Simulation summary

* Sn3S2Se in P4/mmm: SevenNet-l3i5 (machine-learned potential) ΔH_f -0.41 eV atom⁻¹
* hexagonal hafnium monosilicide in P63/mmc: PBEsol ΔH_f -0.13 eV atom⁻¹ [expt.: HfSi (Pnma): formation enthalpy -142.26 kJ/mol, or -0.73719 eV/atom]